Computed values

HISS gives the nitrogen vacancy with an added fluorine atom near the interface of Si3N4 deposited on the polar faces of Al0.25Ga0.75N (in Al0.25Ga0.75N, 1.4 Å from the metal-polar Al0.25Ga0.75N(0001)/Si3N4 interface (no. 1)) (remark: one site in one model; shallow levels aren't counted) a stable charge state at the VBM of Al0.25Ga0.75N of 2 e and a thermodynamically stable charge state at EF = E_CBM in Al0.25Ga0.75N of 0.00 e.